N₆VWZr₄ (C2/m, No. 12) | SevenNet-0 (machine-learned potential) (remark: not the ground state; doubtful: the cell and its end members may not have kept one structure) | mixing enthalpy with respect to Immm Zr₂VN₃ and Immm Zr₂WN₃ -12.45 meV atom⁻¹